Calculated properties

AgZn2AlS2O2 (space group Fmm2)
functional: DFT-r2SCAN
CBM effective mass: 0.24 m_0

BiSO3F (space group P21/m)
functional: N12
remark: doubtful
CBM effective mass: 0.75 m_0

InGa3P2Sb2 (space group C2)
functional: DFT (LDA)
CBM effective mass: 0.04 m_0

RbLi2InCl6 (space group R-3)
functional: DFT-r2SCAN
CBM effective mass: 0.89 m_0

BeZn3S4 (space group I-42m)
functional: TASK
CBM effective mass: 0.34 m_0

Hg4Zn2S3Se3 (space group P3m1)
functional: MGGAC
CBM effective mass: 0.10 m_0

SOBr2 (space group P21/m)
functional: rVV10
CBM effective mass: 1.95 m_0

SrSnSSe (space group Pmm2)
functional: WC
remark: doubtful: the gap is so narrow that the bands may be inverted
CBM effective mass: 0.23 m_0

CsBa2O6I (space group R3)
functional: DFT-PBEsol
remark: doubtful
CBM effective mass: 0.62 m_0

MgTlBi (space group F-43m)
functional: DFT-r2SCAN
CBM effective mass: 0.19 m_0

KCd2InSe2S2 (space group Fmm2)
functional: rMS-RPBEl
remark: doubtful: it relaxed to a cell whose proportions differ from the given one's by over 8%
CBM effective mass: 0.17 m_0

SrSnSe2 (space group Cm)
functional: DFT-PBEsol
remark: doubtful: the gap is so narrow that the bands may be inverted
CBM effective mass: 0.13 m_0

Rb5KSOTe (space group P4mm)
functional: DFT-r2SCAN
CBM effective mass: 0.50 m_0

CsAgMgTe2 (space group I-4m2)
functional: DFT-PBEsol
CBM effective mass: 0.17 m_0

K4SeTe (space group R-3m)
functional: DFT-PBEsol
CBM effective mass: 0.30 m_0

Mg2ZrTiN4 (space group P2/m)
functional: DFT (LDA)
remark: doubtful
CBM effective mass: 0.38 m_0

NbV3O10 (space group P1)
functional: DFT-HSE06
CBM effective mass: 0.97 m_0

LiLuPtSn (space group F-43m)
functional: r2SCAN+rVV10
remark: doubtful
CBM effective mass: 1.06 m_0

RbCs2TeF (space group P4/mmm)
functional: HLE17
CBM effective mass: 0.37 m_0

Cs2HgGeCl6 (space group Fm-3m)
functional: WC
CBM effective mass: 0.24 m_0

MgGeF4 (space group Amm2)
functional: EV93
CBM effective mass: 0.53 m_0

MgNb2O6 (space group C2/m)
functional: N12
remark: doubtful
CBM effective mass: 1.57 m_0

AgAl2AsSe2 (space group I-4m2)
functional: r2SCAN+SOC
CBM effective mass: 0.18 m_0

SnGeSiO6 (space group P312)
functional: DFT-PBEsol
CBM effective mass: 0.26 m_0